| crystal | system | method | remark | energy change on moving the solute from a substitutional site in bulk W to the most stable segregation site [eV] |
|---|---|---|---|---|
| W Σ5 (001) twist GB (bcc) with Si | one solute atom per 1.00 nm² | RPBE | the same calculation in r2SCAN missed its lab check | -1.46 |